Simulation summary

| formula | case | functional | remark | result |
|---|---|---|---|---|
| gaseous GeI4⁺ | doublet, rearranged, cation of: germanium tetraiodide | ωB97X-D3(BJ) | - | shortest Ge-I distance 2.418 Å |
| polar orthorhombic ZrO$_2$ whose cation sites are 3.12% Al and 3.12% Ga, with 1.56% of the O sites vacant to compensate | stress-free, one quasi-random Zr30AlGaO63 cell | HSE06 | not checked against measurements | theoretical band gap (counting any defect levels) 5.18 eV |